Calculated properties

formula & space group & system & functional & remark & result \\
\hline
Mg$_{4}$VPAs$_{6}$ & Cm & - & B3PW91 & doubtful: it includes the strain energy of another functional's geometry & energy of mixing from Mg2PAs3 and Mg2VAs3 in the Cmc21 structure 1.256 meV/atom \\
MoVN2 & P-6 & - & PET-MAD-S 1.6 (machine-learned potential) & - & elastic constant C44 181.1 GPa; Poisson's ratio (Hill average) 0.229; longitudinal speed of sound in a polycrystal 8.328 km/s; transverse speed of sound in a polycrystal 4.935 km/s; elastic Debye temperature 773.3 K \\
RhSn2 & I4/mcm & +2% biaxial strain in the (001) plane, other dimensions held & hybrid DFT (HSE06) & - & lowest optical phonon at the zone centre (negative if imaginary) 80.40 cm⁻¹ \\
Ba$_{2}$SrV$_{2}$O$_{8}$ & R$\bar{3}$m & - & DFT (r2SCAN) & - & lattice constant a 5.741 Å; lattice constant c 21.05 Å; density 4.908 g/cm³; mean distance to the nearest neighbour 1.905 Å \\
Sr4PbTeSe4 & I4/m & - & DFT (PBEsol) & - & mean electronic relative permittivity 7.585; long-wavelength refractive index (mean over directions) 2.754; birefringence (extraordinary less ordinary index) 0.545 \\
trigonal Cd3SSeTe & P3m1 & - & DFT (PBEsol) & - & elastic Debye temperature 234.0 K \\
InHfF$_{5}$ & Imm2 & - & vdW-DF & - & volume 22.7 Å³ per atom \\
In2Ga2As3Sb & Cmm2 & - & sX-LDA & - & volume 26.1 Å³ per atom \\